Computed values

Task: estimate the r2SCAN, with a whole hole result for CoSi26C27 (F-43m) (element: Co, hole: whole).
Answer: absorption cross-section at the first Co K-edge peak with a full core hole 0.0189 Mb